First-principles data

Ba2Ag5Ge3 in P-4m2 by DFT (r2SCAN) → Ba 5p PDOS per atom integrated over occupied states 6.0, Ba 5p-band center vs. EF (occupied states) -13.87 eV, Ag 4d PDOS per atom integrated over occupied states 9.9, Ag 4d-band center vs. EF (occupied states) -4.85 eV, Ge 4s PDOS per atom integrated over occupied states 1.6, Ge 4s-band center vs. EF (occupied states) -8.25 eV
Zr3Se in I-4 by DFT (r2SCAN) → bulk modulus B 117 GPa